Computed values

With vdW-DF, we obtain for In2Ga2AsPSb2 (Cm) (remark: doubtful: it includes the strain energy of another functional's geometry) an alloy formation enthalpy from the Cm parent compounds InGaAsSb and InGaPSb of 9.226 meV per atom.